Crystal & Case & Theory & Remark & Result \\
\hline
an isolated pair of neutral Rb and Pd atoms & lowest electronic state found, spin-unrestricted & scalar-relativistic r2SCAN & - & number of unpaired electrons (n$_α$ − n$_β$) at r = 0.3 Å 1; number of unpaired electrons (n$_α$ − n$_β$) at r = 0.35 Å 1; number of unpaired electrons (n$_α$ − n$_β$) at r = 0.45 Å 3; number of unpaired electrons (n$_α$ − n$_β$) at r = 0.5 Å 1; number of unpaired electrons (n$_α$ − n$_β$) at r = 0.6 Å 1; number of unpaired electrons (n$_α$ − n$_β$) at r = 0.7 Å 1 \\
Pd–Pb pair (neutral atoms, isolated) & lowest electronic state found, spin-unrestricted & scalar-relativistic ωB97M-V & unlike r2SCAN's & number of unpaired electrons (n$_α$ − n$_β$) at r = 0.6 Å 2 \\